{"formula": "quartz (SiO2)", "sg": "P3221", "case": "N at the O position neighboring Ge at the Si position, charge +1, spin 1, about C1 symmetry, nucleus: O with 2 Si at 1.58 to 1.63 Å, 2.65 Å from the atom with the most spin", "xc": "HSE06", "smallest-magnitude principal value of the ¹⁷O hyperfine tensor [MHz]": -0.95, "¹⁷O principal hyperfine coupling constant (middle by magnitude) [MHz]": -1.59, "principal component of A(¹⁷O) with the largest absolute value [MHz]": -9.28, "core contribution to the ¹⁷O Fermi contact term [MHz]": 2.22}
{"formula": "hydroxyl-covered monoclinic HfO2(-111) with OH densities of 2.3 nm⁻² (terminal) and 2.3 nm⁻² (bridging)", "case": "Si atom (bonded to 3 H and N; one of 2 alike) of intact adsorbed trisilylamine, coverage = 0.76/nm2", "xc": "r2SCAN ΔSCF on r2SCAN+rVV10 geometries", "remark": "not checked against measurements", "ΔBE(Si 2p3/2) vs. Si bonded to 3 H and N in SiH3(NSi2H6)(g) [eV]": -1.66, "initial-state part of the Si 2p3/2 shift (relative to Si bonded to 3 H and N in gaseous SiH3(NSi2H6)) [eV]": -0.41, "final-state (screening) part of the Si 2p3/2 shift (relative to Si bonded to 3 H and N in gaseous SiH3(NSi2H6)) [eV]": -1.25}
{"formula": "Si-precovered Mo(110) (10.7 Si per nm²) with adsorbed MoO2Br2", "case": "periodic surface cell of 1.12 square nanometres", "xc": "rev-vdW-DF2", "remark": "an adsorbed state may be short-lived", "adsorbate net charge from Bader charge analysis [e]": -2.42, "ΔΦ_ads [eV]": 0.23, "top harmonic vibrational frequency of the adsorbed species [cm-1]": 698}
{"formula": "the gas-phase dissociative ionization e⁻ + NiPr → (CH3)2CN⁺ (rearranged) + H + 2 e⁻", "case": "parent molecule: isopropylnitrene", "xc": "B2GP-PLYP-D3(BJ)//ωB97X-D3(BJ)", "remark": "not checked against measurements", "thermodynamic threshold energy at 0 K [eV]": 7.23}
{"formula": "missing oxygen atom in a low-density amorphous InGaZnO4 network of 4.75 g/cm³", "case": "168-atom supercell, sample 5", "xc": "HSE06 (relaxed in HSE06) + transition-state theory with r2SCAN prefactors", "remark": "a learned potential made the glass; not checked against measurements; corrected for the glass's own relaxation", "log₁₀ D_eff (cm² s⁻¹) at 100 °C, accounting for trapping in charge state 0, with the Fermi level at the conduction-band minimum": -27.1, "log₁₀ D_eff (cm² s⁻¹) at 200 °C, accounting for trapping in charge state 0, with the Fermi level at the conduction-band minimum": -21.5, "log₁₀ D_eff (cm² s⁻¹) at 300 °C, accounting for trapping in charge state 0, with the Fermi level at the conduction-band minimum": -17.8, "log₁₀ D_eff (cm² s⁻¹) at 400 °C, accounting for trapping in charge state 0, with the Fermi level at the conduction-band minimum": -15.2}
{"formula": "single Zn interstitial in bond-switching amorphous SiO2 of ordinary density", "case": "charge q = +1, E_F − E_VBM = E_g/2, mean of the per-cell minimum-energy sites", "xc": "DD-PBE0 on r2SCAN geometries", "remark": "not checked against measurements; the glass is a bond-switching model", "formation energy with μ_Zn set to the energy of an isolated Zn atom [eV]": 0.17}
{"formula": "4 ML WSe2 with layer sequence (AbA)(BcB)(CaC)(AbA)", "case": "stacking listed bottom to top, anions in uppercase, under an out-of-plane electric field D/ε0, positive pointing up, fixed atomic positions, step = top minus bottom vacuum potential, excluding the drop of the applied field itself", "xc": "HSE06 on r2SCAN+rVV10 geometries", "remark": "not checked against measurements", "ΔV at D/ε_0 = -2 V/nm [mV]": -4539.5, "ΔV at D/ε_0 = 0 V/nm [mV]": -135.1, "ΔV at D/ε_0 = 2 V/nm [mV]": 4269.0}
{"formula": "chlorinated α-Al2O3(0001), with 5.1 terminal Cl and 5.1 bridging OH per nm²", "case": "etch step *AlCl + *O + HF(g) + HF(g) → *AlCl-F + *O-H + HF(g) (HF splitting its H-F bond over AlCl and O, with a second HF as the proton's relay), 1.37 nm² cell", "xc": "RPBE//r2SCAN+rVV10", "remark": "not checked against measurements; a higher saddle may lie on the way; the saddle covers only a later part of the step", "barrier height above the first point on the reaction path [eV]": 0.24, "TS energy relative to isolated reactants [eV]": 0.41, "effective barrier (largest energy rise from an earlier to a later state along the pathway, including desorption) [eV]": 0.41}